Formula  Symmetry  System  Method  Remark  Result  expt.
orthorhombic BaMnS$_{2}$  Pnma  -  hybrid DFT (HSE06)  -  computed E$_{gap}$ 2.83 eV  -
Ca5Al2Bi6  Pbam  -  r2SCAN+rVV10  -  ρλ figure of merit 74.4 10⁻¹⁶ Ω m²; ρ × λ (best axis) 54.9 10⁻¹⁶ Ω m²; resistivity–mean free path product along the least favorable axis 211.4 10⁻¹⁶ Ω m²; charge-current spin polarization P$_{j}$ (majority spin positive) 0.00 %  -
CuSiON  Pmc21  -  hybrid DFT (HSE06)  -  net magnetization 0.00 μ_B/atom  -
ilmenite-type magnesium metastannate(0001) slab  R$\bar{3}$  -  DFT (r2SCAN)  -  ionization potential 6.21 eV  -
Y3SnN2  P63/mmc  -  isotropic Eliashberg theory in r2SCAN  -  r2SCAN-based critical temperature within the isotropic Migdal–Eliashberg formalism 0.0 K  -
tetragonal MnPd$_{6}$Tl(116) slab  I4mm  -  DFT (r2SCAN)  -  surface energy γ 1.35 J/m2  -
monoclinic Ba$_{3}$P$_{14}$  P2$_{1}$/c  -  derived from AMSET without the carriers' screening of phonons (r2SCAN's bands fitted to HSE06's, with spin-orbit coupling), and from the phonons' Boltzmann equation (r2SCAN)  -  ZT_max (p-type, T = 900 K, κ$_{ph}$ scaled from 300 K) 0.355  -
dolomite-type barium titanium borate  -  -  Boltzmann equation in r2SCAN  -  relative coherence contribution to the lattice thermal conductivity at 300 K (BTE, r2SCAN) 19.27 %; κ$_{L}$ anisotropy (max/min) at 300 K from the r²SCAN phonon BTE 3.85; smallest principal value of the lattice thermal conductivity tensor at 300 K calculated with the r²SCAN functional 0.88 W/m-K; mean phonon Γ/ω at 300 K (r2SCAN BTE) 4.96 %; orientation-averaged phonon thermal conductivity at 300 K from r²SCAN Boltzmann transport calculations 2.55 W/m-K  -
tetragonal NbPdTi$_{2}$  P4/mmm  -  DFT (r2SCAN)  -  bulk modulus K 153 GPa  -
cubic Ca$_{4}$O$_{19}$Ru$_{6}$  I23  without spin polarization  DFT (r2SCAN)  -  volume per atom 12.7 Å^3/atom  -
KYGeS4  P21  -  DFT (r2SCAN)  -  computed Kane energy at the minimum direct band gap 0.08 eV  -
normal spinel magnesium aluminium oxide(100) slab  -  -  r2SCAN+rVV10  may be polar  surface energy γ 2.65 J/m2  MgAl2O4 (spinel, Fd-3m): mean surface energy = 1.8 J/m² (surface enthalpy, derived indirectly, oxide melt solution calorimetry)
triclinic Bi$_{4}$Fe$_{3}$MnO$_{12}$  P1  -  r2SCAN+U  -  net magnetization 0.05 μ_B/atom  -
cubic silver tetracyanoborate (AgBC$_{4}$N$_{4}$)  P$\bar{4}$3m  -  a photodiode's simulation (drift-diffusion, with HSE06's gap and AMSET on r2SCAN's bands)  -  photodiode cut-off frequency 0.07 GHz; bandwidth-efficiency product (BEP) 0.07 GHz; photocurrent density at saturation 1.74 A/cm²; photodiode quantum efficiency (QE) at 193 nm 100 %  -
cubic CoInLa$_{4}$  F$\bar{4}$3m  -  r2SCAN+rVV10  -  ΔE$_{f}$ -0.24 eV atom⁻¹  -
cristobalite-type BPO4  I-4  -  DFT (r2SCAN)  -  max. principal κ$_{L}$ (300 K, BTE, r2SCAN) 54.68 W/m-K  -
orthorhombic CuOY$_{3}$  Cmcm  -  DFT (r2SCAN)  -  volume per atom 20.4 Å^3/atom  -
monoclinic Na$_{2}$Se$_{3}$Zr  C2/m  gap: HSE06, wavelength: 589, thickness: 500  r2SCAN with independent particles and HSE06's gap, at 589 nm  -  refractive index at 589 nm (for photon energies below the direct gap) 2.975; birefringence at 589 nm (if below the direct band gap) 0.363  -
trigonal Al$_{4}$CN$_{3}$Ti$_{8}$  P$\bar{3}$m1  -  r2SCAN+rVV10  -  photon-energy span of the hyperbolic band 0.00 eV; chroma √(a*² + b*²) 5; lightness L* 74; CIELAB a* -3; CIELAB yellow-blue coordinate b* -4; smallest principal value of ħω_p 2.22 eV  -
langasite-type barium niobium gallium silicate  -  -  DFT (r2SCAN)  -  crystallographic density D$_{x}$ 5.03 g/cm^3; signed distance to the hull of all other phases (positive above) -14 meV per atom; cohesion energy 5.93 eV atom⁻¹  -
tetragonal Ag$_{2}$CuSbTe$_{4}$(101) slab  I$\bar{4}$2m  -  r2SCAN+rVV10  perhaps lowered by a distortion  surface energy γ 0.39 J/m2  -
orthorhombic Ca$_{2}$InN$_{4}$P  Pmn2$_{1}$  -  DFT (r2SCAN)  -  crystallographic density D$_{x}$ 4.09 g/cm^3; signed distance to the hull of all other phases (positive above) 158 meV per atom; cohesion energy 4.50 eV atom⁻¹  -
orthorhombic Al$_{2}$B$_{2}$Ru$_{3}$  Cmmm  -  DFT (r2SCAN)  -  modulus of rigidity 116 GPa; Young's modulus 303 GPa  -
orthorhombic O$_{3}$ScV  Ibca  -  hybrid DFT (HSE06)  -  computed E$_{gap}$ 2.51 eV  -
tetragonal LiMgZr  P4/nmm  -  DFT (r2SCAN)  -  modulus of rigidity 23 GPa; Young's modulus 56 GPa  -
cubic CoV$_{7}$  Im$\bar{3}$m  -  r2SCAN+DMFT at 600 K with a fixed double counting, paramagnetic, with an assumed rate for phonons  with mostly assumed scattering  ρ$_{DMFT}$(600 K) 26 μΩ-cm; DFT+DMFT thermopower S(600 K) -7.2 μV K⁻¹  -
rhombohedral InScTe$_{3}$  R3c  -  r2SCAN+rVV10  -  ΔE$_{f}$ -0.85 eV atom⁻¹  -
tetragonal F$_{2}$KNb$_{4}$O$_{4}$  P4/mmm  -  DFT (r2SCAN)  -  bulk modulus K 144 GPa  -
monoclinic Bi$_{3}$SbTe$_{6}$  P2$_{1}$/m  -  hybrid DFT (HSE06)  -  ΔE$_{f}$ -0.19 eV atom⁻¹  -
monoclinic InSbTe$_{4}$  C2/m  -  vdW-DF-cx  -  net magnetization 0.00 μ_B/atom  -
rhombohedral germanium(II) iodide (GeI$_{2}$)  R$\bar{3}$m  (0001) facet  r2SCAN+rVV10  -  surface energy γ 0.11 J/m2  -
rhombohedral magnesium zirconium trioxide (MgZrO$_{3}$)  R3c  -  Boltzmann equation in the hybrid HSE06  -  ratio of coherences' conductivity κ$_{C}$ to total lattice thermal conductivity at 300 K (Boltzmann equation, HSE06) 3.72 %; ratio of largest to smallest principal lattice thermal conductivity at 300 K from the phonon Boltzmann equation at the HSE06 level 1.12; smallest eigenvalue of κ$_{lat}$ (HSE06, phonon BTE, T = 300 K) 9.89 W/m-K; HSE06 average phonon linewidth-to-frequency ratio at 300 K 1.6 %; average lattice thermal conductivity at 300 K from the Boltzmann transport equation (HSE06) 10.30 W/m-K  -